Computed values

MnGa$_2$Se$_4$ in I$\bar{4}$2m (600 K) was studied in r²SCAN, where its 3rd-order/2nd-order force ratio in percent for thermal displacements with classical statistics equals 27, its Γ$_{4ph}$ as a percentage of Γ$_{total}$ for heat-carrying phonons equals 17 and its percentage of lattice thermal conductivity from wave-like tunnelling equals 3.

Within r2SCAN+rVV10, Fr$_2$PdCl$_6$ in Fm$\bar{3}$m is found to have a formation energy of -1.5 eV atom⁻¹.